DFT results

When Mg3Zn3SSe5 (space group Cm) is calculated with LDA, the hole eff. mass (directional harmonic avg.) is 0.354 m₀.
When W3MoSe4Te4 (space group Pm) (uniaxial [100] strain of -1.2%) is calculated with rev-vdW-DF2 (remark: doubtful), the hole eff. mass (directional harmonic avg.) is 0.583 m₀.
When LiAg3Cl4 (space group C2/m) ((001) plane strained biaxially by +3%, remaining dimensions unchanged) is calculated with PBE+D3(BJ) (remark: doubtful: the differences between the cells may be largely numerical noise or rounding), the hole eff. mass (directional harmonic avg.) is 1.119 m₀.
When AgInPCl (space group P3m1) is calculated with PBEsol, the hole eff. mass (directional harmonic avg.) is 0.212 m₀.
We ran rev-vdW-DF2 on rock-salt CaSe (space group Fm-3m) and found that its hole eff. mass (directional harmonic avg.) is 0.382 m₀.
We ran r2SCAN on paraelectric SrBi2Ta2O9 (space group I4/mmm) (under 2 GPa pressure) and found that its hole eff. mass (directional harmonic avg.) is 1.577 m₀.
When AlGaP2 (space group P-4m2) is calculated with PBEsol, the hole eff. mass (directional harmonic avg.) is 0.271 m₀.
We ran r2SCAN on Pb2GeSiO8 (space group Cmm2) (remark: doubtful: the gap is so narrow that the bands may be inverted) and found that its hole eff. mass (directional harmonic avg.) is 1.804 m₀.
We ran PW91 on AlB3P4 (space group P-43m) (uniaxial [111] strain of +1.5%) and found that its hole eff. mass (directional harmonic avg.) is 0.306 m₀.
When MgZn2O3 (space group Cc) (uniaxial ε_[001] = -4.5%, ε⊥ = 0) is calculated with optB88-vdW, the hole eff. mass (directional harmonic avg.) is 0.823 m₀.
When PbZnSeTe (space group P3m1) is calculated with PBE, the hole eff. mass (directional harmonic avg.) is 0.493 m₀, the C11 is 46.24 GPa, the C12 is 21.99 GPa, the C13 is 24.17 GPa and the C33 is 43.14 GPa.
When RbPb2O6I (space group Fm-3m) is calculated with PBEsol (remark: doubtful), the hole eff. mass (directional harmonic avg.) is 2.684 m₀.